## intermetallic Rh4SnBi(120) (space group Pmn21)
PET-MAD results
non-dissociative CO2 adsorption energy for structures optimised and evaluated with a machine-learning interatomic potential: -0.50 eV

## Sm2CsAsS2 (space group P-3m1)
r2SCAN+rVV10 results
cell volume per atom: 28.8 Å3/atom

## manganese platinum antimonide (Mn5Pt6Sb5) (space group I-4), (130) face
r²SCAN results
surface energy γ: 1.05 J m⁻²

## Ta4HfLu3Ba8O24 (space group Pm-3m), neutral O monovacancy (V_{O}), O-rich
r²SCAN results
E_form: 6.92 eV